Crystal; Symmetry; Functional; Result
LaY₂In₃; #123; PET-OMat-S (machine-learned potential); volume 28 Å³ per atom
ordered In₀.₅Al₀.₂₅Ga₀.₂₅Te; #5; r²SCAN; formation energy -0.4 eV per atom